monoclinic V4C2AsP3 (Pm, #6)
functional: rVV10
density of states within about 0.4 eV of the Fermi level: 0.489 states/eV per atom
highest zone-centre vibration of the computed cell: 622.9 cm⁻¹

trigonal CoBaAsO6 (P312, #149), on the lattice of BaRhAsO6
functional: MACE-MPA-0+D3(BJ) (machine-learned potential)
lowest optical phonon at the zone centre (negative if imaginary): 78.48 cm⁻¹

tetragonal PbGeO4 (I41md, #109)
functional: SCAN+rVV10
calculated band gap: 0.21 eV

trigonal CaSr2S3 (P-3m1, #164)
functional: HSE06
calculated band gap: 3.42 eV

tetragonal AlCa4As (P4/mmm, #123)
functional: r²SCAN+D3(BJ)
density of states within about 0.2 eV of the Fermi level: 0.402 states/eV per atom

monoclinic Ag2CsCl2I (P21/m, #11)
functional: DD-RSH-CAM
calculated smallest direct gap: 4.960 eV

Ca4Pd (Pm-3m)
functional: PET-OMat-S (machine-learned potential)
energy of formation: -0.30 eV/atom

tetragonal Sn2Pt5 (P4/mmm, #123)
functional: PBEsol
calculated band gap: 0.00 eV

monoclinic SrSb3 (C2/m, #12)
functional: r2SCAN
lattice constant a: 13.07 Å
lattice constant b: 8.755 Å
lattice constant c: 5.186 Å
density: 5.496 g/cm³
mean distance to the nearest neighbour: 2.976 Å
β of the conventional cell: 112.7 °

tetragonal GaMnGe (P4/nmm, #129)
functional: r2SCAN
lowest optical phonon at the zone centre (negative if imaginary): 92.43 cm⁻¹

tetragonal TiHfN2O (I4mm, #107)
functional: r2SCAN
energy of formation: -2.28 eV/atom

tetragonal Al2CuAsS2 (I-4m2, #119)
functional: PBEsol
lowest optical phonon at the zone centre (negative if imaginary): 75.34 cm⁻¹

tetragonal PdAgSrSi2 (I-4m2, #119)
functional: SevenNet-l3i5 (machine-learned potential)
remark: without LO-TO splitting
top optical phonon: 368 cm-1

hexagonal LuKO2 (P63/mmc, #194)
functional: r²SCAN+D3(BJ)-ATM
static permittivity: 12.8

zinc-blende beryllium monosulfide (F-43m, #216), +0.75% biaxial strain in the (110) plane
functional: TPSS
calculated band gap: 3.25 eV
measured: unstrained BeS (F-43m): band gap 5.5 eV

monoclinic Sn3ZrSe8 (P2/m, #10)
functional: rVV10
volume: 26.8 Å³/atom

cubic Ru3Nb (Pm-3m, #221), on the lattice of NbNi3
functional: r²SCAN+SOC
density of states within about 0.2 eV of the Fermi level: 0.819 states/eV per atom

B2PAs (I-42d)
functional: DD-r²SCANH
calculated smallest direct gap: 2.102 eV

tetragonal In3AuSc4 (P4/mmm, #123)
functional: LDA
density of states within about 0.2 eV of the Fermi level: 0.971 states/eV per atom

Rb2P3N3 (Fmmm)
functional: HSE06
calculated band gap: 0.87 eV

tetragonal B2GaAl2N5 (I-4m2, #119)
functional: PBEsol
bulk modulus: 249 GPa

ScTi3N4 (Cmmm)
functional: PET-OMat-S (machine-learned potential)
volume: 10.0 Å³/atom

tetragonal Zn4BeSe5 (I-4, #82)
functional: PBEsol+D3(BJ)
hole mass (harmonic mean over directions): 0.264 m_e

tetragonal RhLaGe (P4/nmm, #129)
functional: r2SCAN
energy of formation: -0.93 eV/atom

cubic SnOsNbLi (F-43m, #216)
functional: r2SCAN
density: 10.71 g/cm³
mean distance to the nearest neighbour: 2.741 Å
lattice constant a: 6.329 Å
mean distance from the Sn site to its 8 nearest neighbours: 2.741 Å

cubic InPdRuCd (F-43m, #216), on the lattice of MgRuPdIn
functional: PET-OMat-S (machine-learned potential)
remark: without LO-TO splitting
top optical phonon: 192 cm-1

monoclinic Mg4SeTe3 (Pm, #6)
functional: PBEsol
calculated smallest direct gap: 2.007 eV

Ca2HgSSe2 (Cmc21)
functional: r2SCAN
mean electron mass: 0.42 m_e

CoNiAgIr (Pmm2), +1% uniaxial strain along [010]
functional: SevenNet-l3i5 (machine-learned potential)
remark: without LO-TO splitting
top optical phonon: 260 cm-1

tetragonal PbCdLi2O4 (I-42m, #121)
functional: SevenNet-0 (machine-learned potential)
remark: doubtful: it relaxed to a cell whose proportions differ from the given one's by over 8%
shear modulus (Hill average): 22.09 GPa
Young's modulus (Hill average): 58.93 GPa
elastic constant C11: 105.2 GPa
elastic constant C12: 59.52 GPa
elastic constant C13: 53.55 GPa
elastic constant C33: 52.10 GPa

Rb2SrIn (P4/mmm), on the lattice of Ba2SrIn
functional: PBEsol+D3(BJ)+SOC
calculated band gap: 0.00 eV

hexagonal AgCsTe (P63/mmc, #194)
functional: HSE06
calculated smallest direct gap: 1.500 eV